First-principles data

Task: estimate the r2SCAN meta-GGA result for SnAg2YS4 (space group P2/m, #10).
Answer: permittivity at 633 nm (ε1) 10 and permittivity at 633 nm (ε2) 6.8

Q: What does r2SCAN meta-GGA give for Sr8Al (space group I4/mmm)?
A: The permittivity at 633 nm (ε1) is -7.5 and the permittivity at 633 nm (ε2) is 8.6.

Q: What does r2SCAN meta-GGA give for B2 PdLu?
A: The permittivity at 633 nm (ε1) is -9.0 and the permittivity at 633 nm (ε2) is 5.1.

Q: What does r2SCAN meta-GGA give for Pt2Mg3Ge3 (space group Cmcm, #63)?
A: The permittivity at 633 nm (ε1) is -1.2 and the permittivity at 633 nm (ε2) is 17.

Task: estimate the r2SCAN+U result for RhMnO4 (space group I4_1md, #109).
Answer: permittivity at 633 nm (ε1) 8.4 and permittivity at 633 nm (ε2) 8.0

Task: estimate the r2SCAN meta-GGA result for Ru2PaGd (space group P4/mmm, #123).
Answer: permittivity at 633 nm (ε1) 5.8 and permittivity at 633 nm (ε2) 22

Task: estimate the r2SCAN meta-GGA result for Pd12TaMg3 (space group P4/mmm, #123).
Answer: permittivity at 633 nm (ε1) -6.3 and permittivity at 633 nm (ε2) 29

Q: What does r2SCAN meta-GGA give for Sr4AgAuN2 (space group Amm2)?
A: The permittivity at 633 nm (ε1) is 2.3 and the permittivity at 633 nm (ε2) is 15.

Task: estimate the r2SCAN meta-GGA result for SnRh2Sc3 (space group P4/mmm, #123).
Answer: permittivity at 633 nm (ε1) -0.42 and permittivity at 633 nm (ε2) 18

Task: estimate the r2SCAN meta-GGA result for Ag2IrLa5 (space group Pbam, #55).
Answer: permittivity at 633 nm (ε1) -8.4 and permittivity at 633 nm (ε2) 14

Task: estimate the r2SCAN meta-GGA result for GaPdRhZr (space group I-4m2, #119).
Answer: permittivity at 633 nm (ε1) 12 and permittivity at 633 nm (ε2) 24

Task: estimate the r2SCAN meta-GGA result for VTi2B2 (space group Immm, #71).
Answer: permittivity at 633 nm (ε1) 4.7 and permittivity at 633 nm (ε2) 20

Task: estimate the r2SCAN meta-GGA result for Ti5ZrN6 (space group C2/m, #12).
Answer: permittivity at 633 nm (ε1) -9.2 and permittivity at 633 nm (ε2) 2.5

Q: What does r2SCAN meta-GGA give for BaAg2InGa (space group Imm2)?
A: The permittivity at 633 nm (ε1) is -8.3 and the permittivity at 633 nm (ε2) is 19.

Q: What does r2SCAN meta-GGA give for ZnPt4Sc3 (space group P4/mmm, #123)?
A: The permittivity at 633 nm (ε1) is -1.9 and the permittivity at 633 nm (ε2) is 14.

Q: What does r2SCAN+rVV10 give for GaY6Te5 (space group C2/m, #12)?
A: The permittivity at 633 nm (ε1) is 4.0 and the permittivity at 633 nm (ε2) is 7.1.

Task: estimate the r2SCAN meta-GGA result for GaPd4MgSc2 (space group R-3m, #166).
Answer: permittivity at 633 nm (ε1) -2.9 and permittivity at 633 nm (ε2) 5.7

Q: What does r2SCAN meta-GGA give for GaIr4Sc3 (space group R-3m, #166)?
A: The permittivity at 633 nm (ε1) is -2.7 and the permittivity at 633 nm (ε2) is 18.

Task: estimate the r2SCAN+rVV10 result for In3BiSe (space group P21/m).
Answer: permittivity at 633 nm (ε1) 10 and permittivity at 633 nm (ε2) 26

Task: estimate the r2SCAN meta-GGA result for In2Hf (space group Cmmm, #65).
Answer: permittivity at 633 nm (ε1) 4.9 and permittivity at 633 nm (ε2) 29

Q: What does r2SCAN meta-GGA give for Al2PtHf6 (space group P-62m, #189)?
A: The permittivity at 633 nm (ε1) is 6.2 and the permittivity at 633 nm (ε2) is 20.

Task: estimate the r2SCAN meta-GGA result for Zn6LaSr5 (space group Cmmm, #65).
Answer: permittivity at 633 nm (ε1) -7.5 and permittivity at 633 nm (ε2) 14

Task: estimate the r2SCAN meta-GGA result for RhCoMnTi (space group F-43m, #216).
Answer: permittivity at 633 nm (ε1) 25 and permittivity at 633 nm (ε2) 31

Q: What does r2SCAN meta-GGA give for Zn4Cu3Pd2 (space group C2/m, #12)?
A: The permittivity at 633 nm (ε1) is -15 and the permittivity at 633 nm (ε2) is 6.2.